First-principles data

Within r2SCAN+U+rVV10, rubidium manganese chloride (Rb3Mn2Cl7) in I4/mmm, tetragonal is found to have a bulk modulus of 29 GPa. Within r²SCAN, niobium aluminum carbide (Nb4AlC2) in P63/mmc, hexagonal is found to have a bulk modulus of 206 GPa. Within LDA, InGa2Te3 in C2/m is found to have a bulk modulus of 26 GPa. Within r²SCAN, Li5Mg2Ag5 intermetallic in C2/m, monoclinic is found to have a bulk modulus of 44 GPa. Within r2SCAN+U, pseudobrookite-type Sc2TiO5 is found to have a bulk modulus of 176 GPa. palladium thallium antimonide (Pd5TlSb) in P4/mmm, tetragonal was studied in r²SCAN, where its bulk modulus equals 142 GPa. Within r2SCAN+rVV10, Cs2TeO3 in P321 is found to have a bulk modulus of 24 GPa. Sb3AsTe6 in R3m, rhombohedral was studied in r2SCAN+D4, where its bulk modulus equals 29 GPa. Within r²SCAN, Li2InAlTe4 in I-4 is found to have a bulk modulus of 28 GPa. RuBe4 intermetallic in I4/m, tetragonal was studied in r²SCAN, where its bulk modulus equals 157 GPa. Within r²SCAN, lithium cobalt manganese oxide (LiCoMnO4) in P4122, tetragonal is found to have a bulk modulus of 161 GPa. Ti5Nb3 intermetallic in Pmm2, orthorhombic was studied in r²SCAN, where its bulk modulus equals 121 GPa. Within r2SCAN+rVV10, Sc3Se2S2 in C2/m is found to have a bulk modulus of 65 GPa. scandium hafnium oxide (Sc3HfO) in Pm-3m, cubic was studied in GGA-PBEsol, where its bulk modulus equals 99 GPa. Within r²SCAN, VRh4Pt4 intermetallic in I4/mmm, tetragonal is found to have a bulk modulus of 274 GPa. garnet-type Ca3Tm2Ge3O12 was studied in r²SCAN, where its bulk modulus equals 121 GPa.